When the protolysis reaction TaF5(g) + CH3CH(CH3)OH(g) → Ta(CH3CH(CH3)O)F4(g) + HF(g) is calculated with r2SCAN-D4//ωB97X-D3(BJ) (remark: the same calculation in ωB97M-V missed its lab check on transition metals' reaction enthalpies), the 298 K reaction enthalpy is 6.0 kJ/mol.